Simulation summary

Compound & Space group & System & Theory & Result \\
\hline
rhombohedral ScY$_3$O$_6$ & No. 148 & - & strained cells' stresses (r²SCAN+rVV10) & longitudinal modulus used as AMSET input 250 GPa \\
MnGa2S4 & I-4 & temperature: 300 & Boltzmann equation in the hybrid HSE06 & mean relative phonon linewidth at room temperature (BTE, HSE06) 1.00 %; HSE06 BTE fraction of phonon thermal conductivity arising from intermode tunneling at room temperature 1.00 % \\